elementary step SiCl₂F₂* + * → SiCl₂F* + F* on tetragonal WSi₂(112) with Si termination by rev-vdW-DF2 (remark: this method missed its lab check) => activation energy from the adsorbed reactant 1.00 eV, transition-state level on the energy profile, with the gas-phase reactant as zero 0.67 eV
elementary step SiCl₃* + * → SiCl₂* + Cl* on Co(0001) by rev-vdW-DF2 (remark: this method missed its lab check) => activation energy from the adsorbed reactant 0.07 eV
splitting of chemisorbed SiCl2CH3 into adsorbed SiClCH3 and a chlorine adatom on Si-terminated NiSi2(111) by r2SCAN+rVV10//rev-vdW-DF2 (remark: the same calculation in rev-vdW-DF2 missed its lab check) => activation energy from the adsorbed reactant 1.01 eV
elementary step Mo(CO)₃* → Mo(CO)₂* + CO* on the Mo/N termination of β-Mo₂N(001) by r2SCAN+rVV10//rev-vdW-DF2 (remark: the same calculation in rev-vdW-DF2 missed its lab check; the saddle has no imaginary mode on a rigid slab) => activation energy from the adsorbed reactant 0.27 eV
the reaction CpH* → (Cp)* + H* on Ni-terminated δ-Ni2Si(100) (axes b < a < c) by r2SCAN+rVV10//rev-vdW-DF2 (remark: the same calculation in rev-vdW-DF2 missed its lab check) => activation energy from the adsorbed reactant 1.07 eV, transition-state level on the energy profile, with the gas-phase reactant as zero -1.34 eV
CH_ads → C_ads + H_ads on Mo(110) (O precoverage = 10.7 nm⁻²), lateral cell area: 1.12 nm² by RPBE//rev-vdW-DF2 (remark: the layer has a lower arrangement that the search missed; the layer rearranges into a higher form than its reference, and a lower one may exist) => activation energy from the adsorbed reactant 1.21 eV, E_TS(covered) − E_TS(clean), both relative to the gas phase 0.51 eV
SiCl₂I_ads → SiClI_ads + Cl_ads on silicon-terminated Mo₃Si(110) by rev-vdW-DF2 (remark: this method missed its lab check) => activation energy from the adsorbed reactant 0.35 eV
elementary step WOCl₂* + * → WOCl* + Cl* on W(110) by rev-vdW-DF2 (remark: this method missed its lab check) => activation energy from the adsorbed reactant 0.23 eV
reaction NH3* → NH2* + H* on Ru(0001) precovered with 1.3 chd per nm², 1.59 nm² cell, chd: 1,3-cyclohexadiene by RPBE//rev-vdW-DF2 (remark: the search may have missed a lower arrangement of the layer) => activation energy from the adsorbed reactant 1.32 eV, reverse activation energy relative to the separately adsorbed products 1.36 eV
CH₃N_ads → CH₃_ads + N_ads on silicon-terminated CoSi₂(111) by optB88-vdW//rev-vdW-DF2 (remark: the same calculation in rev-vdW-DF2 missed its lab check; the surface itself rearranges) => activation energy from the adsorbed reactant 2.23 eV
Ti(NH₃)Br₃* → TiBr₃* + NH₃* on N/Ti-terminated TiN(100) by RPBE//rev-vdW-DF2 => activation energy from the adsorbed reactant 0.60 eV
reaction Rh(chd)* → Rh(cyclo[CH2CHCHCHCHCH])* + H* on Rh(111), chd: 1,3-cyclohexadiene by RPBE//rev-vdW-DF2 => activation energy from the adsorbed reactant 1.04 eV